First-principles data

| Compound | Case | Functional | Remark | Result |
|---|---|---|---|---|
| α-cristobalite SiO$_{2}$(101) surface with 2.4 OSi(CH3)3 and 2.4 OH groups per nm² | C atom (in a molecule with no bond to the surface; bonded to 2 H, C and Zn; one of 2 alike) of intact adsorbed ZnEt2, 0.61 nm⁻² coverage | PBEsol ΔSCF on r²SCAN+rVV10 geometries | its lab check passed, but had no case like this; one of several forms of this termination | C 1s core ionization energy (relative to the vacuum level of the surface with no adsorbate, calibrated using one experimental peak) 288.33 eV |
| hydroxylated ($\bar{1}$11) face of monoclinic-phase ZrO$_{2}$ bearing 4.5 bridging OH groups per square nanometer | C atom (bonded to 3 H and Al; C-Al 1.98 Å) of intact adsorbed AlMe2(OiPr), 0.75 nm⁻² coverage | r²SCAN ΔSCF on r²SCAN+rVV10 geometries | its lab check passed, but had no case like this; a bond of the surface opens | C 1s core ionization energy (relative to the vacuum level of the surface with no adsorbate, calibrated using one experimental peak) 287.91 eV |
| hydroxyl-covered (0001) face of alpha-Al$_{2}$O$_{3}$ bearing 15.3 bridged OH groups per square nanometre | C atom (bonded to 3 H and N; one of 6 alike) of intact adsorbed Ta(NtBu)(NMe2)3, 0.73 nm⁻² coverage | r²SCAN ΔSCF on r²SCAN+rVV10 geometries | its lab check passed, but had no case like this | C 1s core ionization energy (relative to the vacuum level of the surface with no adsorbate, calibrated using one experimental peak) 289.74 eV |
| GaN(10-10), with one NH2 on each top Ga and one H on each top N | C atom (in C6H18HfN3; bonded to 3 H and N; one of 6 alike) of the adsorbed product of the step N-H* + Hf(NMe2)4 → N-Hf(NMe2)3* + HNMe2, coverage 1.01 per nm² | PBEsol ΔSCF on r²SCAN+rVV10 geometries | its lab check passed, but had no case like this; the product may have lower forms | C 1s core ionization energy (relative to the vacuum level of the surface with no adsorbate, calibrated using one experimental peak) 289.34 eV |
| SiO$_{2}$-covered Si(001) | added C atom (bonded to 1 H at 1.11 Å and 3 Si at 1.95 to 1.96 Å; 4.0 Å into the Si from the interface) at C on Si's site with added H (charge 0; spin moment 1 μB; 3.7 Å into the Si from the interface) in a stack | r²SCAN ΔSCF on HSE06 geometries | atoms' shifts narrowly missed their lab check; one small model of the interface; the mean of any spin-split line | Si-VBM-referenced C 1s binding energy E$_{b}$ with single-line calibration to experiment 283.48 eV |
| amorphous InGaZnO$_{4}$ with 6.9 OH groups/nm² | C atom (in C2H6AlO; bonded to 2 H, C and Al) of the adsorbed product of the step O-AlEt2* + H2O → O-AlEt(OH)* + C2H6 (earlier: AlEt3 monomer binds at O-H and loses Et as C2H6), 0.86 nm⁻² coverage | r²SCAN ΔSCF on r²SCAN+rVV10 geometries | its lab check passed, but had no case like this; one small patch, and a learned potential made the glass; the surface is metastable, as it has a lower form; the product may have lower forms | C 1s core ionization energy (relative to the vacuum level of the surface with no adsorbate, calibrated using one experimental peak) 287.82 eV |
| clean wurtzite ZnO(10$\bar{1}$0) | C atom (bonded to H and 2 O, and to O of the surface) of intact adsorbed HCOOH, 0.75 nm⁻² coverage | PBEsol ΔSCF on r²SCAN+rVV10 geometries | at best metastable, as a reacted form is lower | C 1s core ionization energy (relative to the vacuum level of the surface with no adsorbate, calibrated using one experimental peak) 293.78 eV |
| Mo(110) surface with a 1/2 ML (2×1) oxygen overlayer in threefold sites | C atom (in C6H14N; bonded to H, N and 2 C; C-N 1.50 Å, C-C 1.53 Å) of the adsorbed product of the step SiH3(NiPr2) → SiH3* + NiPr2*, 0.89 nm⁻² coverage | RPBE ΔSCF on r²SCAN+rVV10 geometries | its lab check passed, but had no case like this; the product may have lower forms | C 1s core-level binding energy relative to E$_{F}$ (calibrated against one experimental peak) 285.11 eV |